Computed values

* monoclinic ZrO2 in P21/c, Si substituting for Zr, q = -1, point group C1: r2SCAN interatomic distance d_Si–O from the defect Si, averaged over 3 adjacent O atoms 1.673 Å, net μ_spin 1 μ_B
* rhombohedral LaAlO3 in R-3c, complex of Si substituting for Al and a vacancy on the La sublattice, q = -2, point group C1: RPBE at r2SCAN's lattice interatomic distance d_Si–O from the defect Si, averaged over 3 adjacent O atoms 1.791 Å